Simulation summary

| crystal | space group | case | method | remark | density of states within about 0.4 eV of the Fermi level [states/eV per atom] |
|---|---|---|---|---|---|
| CrB-type nickel monoboride | - | Se replacing B (Se$_\text{B}$), 1 out of 12 | HSE | - | 0.254 |
| tetragonal Ir$_3$Si | No. 140 | Bi replacing Si (Bi$_\text{Si}$), dopant: Bi, 12.5% | SG4 | doubtful: the average over energy may be far from the value at the Fermi level itself, and can even change the other way | 0.563 |